First-principles data

With PBEsol+D3(BJ), we obtain for rhombohedral Ga<sub>4</sub>P<sub>2</sub>AsSb [R3m, rhombohedral] a cell volume per atom of 22.5 A^3/atom.